{"compound": "Y2SiS", "space_group": "I41/amd", "method": "HISS", "stiffness matrix element C33 [GPa]": 178.1, "stiffness matrix element C44 [GPa]": 43.97, "Poisson's ratio (Hill)": 0.205, "polycrystalline P-wave velocity [km s⁻¹]": 6.080, "speed of sound (shear waves, polycrystal) [km s⁻¹]": 3.702, "Debye temperature from elastic constants [K]": 426.9}
{"compound": "monoclinic Al₂B₄N₅As", "space_group": "Cm", "method": "GGA-PBEsol", "density of electronic states g(E) within roughly 0.4 eV on either side of the Fermi level [states/eV per atom]": 0.049}
{"compound": "orthorhombic Ca₃Hf₂TiIr₃Ga₃", "space_group": "Imm2", "method": "PET-OMat-S+D3(BJ) (machine-learned potential)", "speed of sound (shear waves, polycrystal) [km s⁻¹]": 2.212, "Debye temperature from elastic constants [K]": 286.9}
{"compound": "hexagonal Cu₃P", "system": "Sn incorporated on the P sublattice (Sn(P)), substitution level 1/6", "method": "HSE", "density of electronic states g(E) within roughly 0.4 eV on either side of the Fermi level [states/eV per atom]": 0.124}
{"compound": "rhombohedral SnSb₂Te₄", "space_group": "R3̄m", "system": "Nb incorporated on the Sb sublattice (Nb(Sb)), substitution level 1/8", "method": "r²SCAN+rVV10", "theoretical occupied-unoccupied gap [eV]": 0.000}
{"compound": "monoclinic wolframite-type CuWO4", "space_group": "P2/c", "system": "(001) surface, 10.0 Å film", "method": "AM05", "remark": "not the ground state", "density of electronic states g(E) within roughly 0.2 eV on either side of the Fermi level [states/eV per atom]": 0.643}
{"compound": "hexagonal MgScAu₂ (112̄0) surface", "space_group": "P6₃/mmc", "system": "slab thickness = 11.3 Å", "method": "HSE", "work function φ [eV]": 3.89}
{"compound": "SnAt₂", "system": "Al incorporated on the Sn sublattice (Al(Sn)) in a sheet, substitution level 1/12", "method": "HISS", "CBM depth below vacuum [eV]": 3.90}
{"compound": "tetragonal BaFeCoP₂ (100) surface", "space_group": "I4̄m2", "system": "slab thickness = 5.6 Å", "method": "GGA-PBEsol", "density of electronic states g(E) within roughly 0.2 eV on either side of the Fermi level [states/eV per atom]": 0.882, "spin polarisation in the vicinity of the Fermi level [%]": -20.02, "maximum atom-resolved spin moment [Bohr magnetons]": 1.536}
{"compound": "trigonal TaNbC", "space_group": "P3m1", "method": "GGA-PBEsol", "remark": "doubtful", "mean Fermi velocity ⟨v_F⟩ [10⁵ m/s]": 3.217}
{"compound": "trigonal SrMg₅P₄", "space_group": "P3̄m1", "system": "neutral vacant P site (Va(P)) (4-fold site), 40-atom supercell", "method": "DFT-LDA", "remark": "doubtful: the k-mesh, or the interpolation on it, may be too coarse", "net μ_spin per cell [Bohr magnetons]": 0.084, "maximum atom-resolved spin moment [Bohr magnetons]": 0.003}
{"compound": "tetragonal PbSe₂", "space_group": "I4/mcm", "system": "Au incorporated on the Pb sublattice (Au(Pb)), substitution level 1/8", "method": "SCAN+rVV10", "remark": "doubtful: it includes the strain energy of another functional's geometry", "ΔE_sub [eV]": 1.95}
{"compound": "orthorhombic Fe₃Pd₅", "space_group": "Cmmm", "method": "r²SCAN", "density of electronic states g(E) within roughly 0.4 eV on either side of the Fermi level [states/eV per atom]": 0.692, "spin polarisation in the vicinity of the Fermi level [%]": -62.39, "maximum atom-resolved spin moment [Bohr magnetons]": 3.450}
{"compound": "trigonal ThCu₂P₂ (112̄0) surface", "space_group": "P3̄m1", "system": "slab thickness = 5.9 Å", "method": "HSE12s", "ionization energy [eV]": 4.04}
{"compound": "2H-NbSe₂", "system": "Bi incorporated on the Se sublattice (Bi(Se)), substitution level 1/36", "method": "PET-OMAD-S (machine-learned potential)", "remark": "doubtful: it includes the strain energy of another functional's geometry", "ΔE_sub [eV]": 1.82}
{"compound": "Ni3Sn", "space_group": "P63/mmc", "system": "Co substituting for Sn, 1 in 6", "method": "r²SCAN-L", "density of electronic states g(E) within roughly 0.4 eV on either side of the Fermi level [states/eV per atom]": 0.992, "spin polarisation in the vicinity of the Fermi level [%]": -23.85, "net μ_spin per cell [Bohr magnetons]": 3.962, "maximum atom-resolved spin moment [Bohr magnetons]": 1.988}